DFT results

| Crystal | Space group | System | Functional | Enthalpy of mixing [meV/atom] | Enthalpic interaction parameter [eV per shared site] | D_calc [g/cm³] | Relative volume deviation from Vegard's law [%] |
|---|---|---|---|---|---|---|---|
| ScS0.233As0.767 | Fm-3m | configurationally random alloy | r2SCAN | -26.0 | -0.291 | 4.59 | 0.3 |